{"compound": "monoclinic hafnia", "system": "C_O-W_Hf, charge -1, spin 1/2, on the O site with 4 Hf at a mean 2.20 Å, about C1 symmetry, nucleus: O with 1 W at 2.14 Å and 3 Hf at 2.15 to 2.29 Å, 2.14 Å from the atom with the most spin", "method": "r2SCAN on HSE06 geometries", "remark": "in a test radical the isotropic part was over 25% off the all-electron value", "¹⁷O isotropic hyperfine coupling constant [MHz]": -8.43, "electron–nuclear dipolar coupling constant T for ¹⁷O (A∥ = A_iso + 2T) [MHz]": -3.44}
{"compound": "monoclinic zirconium dioxide", "system": "N_O-N_O, charge +2, spin 1, on the O site with 3 Zr at a mean 2.09 Å and the O site with 3 Zr at a mean 2.09 Å, about C1 symmetry, nucleus: O with 3 Zr at 2.04 to 2.14 Å, 3.29 Å from the atom with the most spin", "method": "PBEsol on HSE06 geometries", "remark": "the ground state is unsure", "¹⁷O isotropic hyperfine coupling constant [MHz]": -3.11, "electron–nuclear dipolar coupling constant T for ¹⁷O (A∥ = A_iso + 2T) [MHz]": -2.27, "quadrupolar coupling constant χ of oxygen-17 [MHz]": -0.46, "net spin within the atom's Voronoi cell [electrons]": 0.028}
{"compound": "α-aluminum oxide", "space_group": "R-3c", "system": "Ir_Al center, charge +1, spin 1/2, about C3 symmetry, nucleus: O with 4 Al at 1.85 to 1.97 Å, 4.38 Å from the atom with the most spin, mean of 3 alike", "method": "HSE06", "¹⁷O isotropic hyperfine coupling constant [MHz]": -1.44, "electron–nuclear dipolar coupling constant T for ¹⁷O (A∥ = A_iso + 2T) [MHz]": -0.55, "quadrupolar coupling constant χ of oxygen-17 [MHz]": 2.34, "EFG asymmetry (Vxx − Vyy)/Vzz": 0.39, "net spin within the atom's Voronoi cell [electrons]": 0.002, "PAW-sphere p spin population of the atom [electrons]": 0.002}